formula  case  method  remark  atomic s spin population ρs in the PAW sphere [electrons]  on-site p spin magnetisation within the PAW radius [electrons]
amorphous In-Ga-Zn oxide (In:Ga:Zn = 1:1:2)  O atom (neighbours Ga at 1.87 Å (which has 4 O), Zn at 1.91 Å (4 O), Ga at 2.01 Å (5 O); 3.15 Å from the defect) at an O vacancy (charge +1; the missing O was bonded to 1 In and 2 Zn; nearest metals Zn at 1.7 Å, Zn at 2.2 Å, In at 2.2 Å, Zn at 2.8 Å and In at 3.2 Å)  HSE06 on r2SCAN geometries  a learned potential made the glass; it may ionize in a larger cell; this form is never the stable one in HSE06  0.004  0.020